We ran r2SCAN meta-GGA on BaCaHgP₂ [P1] (P1 ordering, 64% unlike pairs) and found that its crystal density is 5.338 g/cm^3, its average nearest-neighbor distance is 2.780 angstrom, its unit-cell parameter a is 8.654 angstrom, its lattice parameter b is 8.683 angstrom and its c-axis lattice parameter is 8.692 angstrom.

When Na2O [P42/mnm] is calculated with QSGW, the calculated bandgap is 4.77 eV.

We ran HSE06 hybrid DFT on InP [Pm3̄m] (remark: doubtful: the k-mesh, or the interpolation on it, may be too coarse) and found that its density of states N(E) averaged over approximately E_F ± 0.2 eV is 0.537 states/eV per atom.

We ran r2SCAN+SOC on ordered Hf₀.₅Ti₀.₅VSi₂ [Pmmm] and found that its V/N is 14.3 Å³/atom.